First-principles data

Within MACE-MPA-0 (machine-learned potential), LiAg2Al3O6 in C2/m is found to have a volume of 11 Å³ per atom.
AlB2-type TiB2 in P6/mmm (+2.4% biaxial strain in the (10-10) plane, other dimensions held) was studied in GGA-PBEsol, where its lowest optical phonon at the zone centre (negative if imaginary) equals 477.5 cm⁻¹.